Calculated properties

r2SCAN run on tetragonal Cu2BeO4 in I41/amd, no. 141 finished: heat of formation = -1.2 eV/atom
r2SCAN run on La3Rh2Pt in Pnma finished: heat of formation = -0.9 eV/atom
r2SCAN+rVV10 run on monoclinic SrMo6Se5S in Pm, no. 6 finished: heat of formation = -0.8 eV/atom
r2SCAN run on Y2PdAs2 in P63/mmc finished: heat of formation = -1.5 eV/atom
r2SCAN run on tetragonal Ba3NiTe4 in I-4m2, no. 119 finished: heat of formation = -1.6 eV/atom
r2SCAN+rVV10 run on triclinic Ag5TiS4 in P-1, no. 2 finished: heat of formation = -0.5 eV/atom
r2SCAN run on SrPtF6 in R-3m finished: heat of formation = -2.6 eV/atom
r2SCAN run on rhombohedral LaGa3O3 in R3m, no. 160 finished: heat of formation = -1.9 eV/atom
r2SCAN run on ZrTi2N4 in C2/m finished: heat of formation = -1.7 eV/atom
r2SCAN+rVV10 run on monoclinic LuAg3Br6 in P2/c, no. 13, spin-paired calculation finished: heat of formation = -1.1 eV/atom
r2SCAN run on trigonal CuGaSi2 in P-3m1, no. 164 finished: heat of formation = 0.0 eV/atom
HSE06 run on rhombohedral RbBaNiIrO6 in R-3m, no. 166 finished: heat of formation = -1.4 eV/atom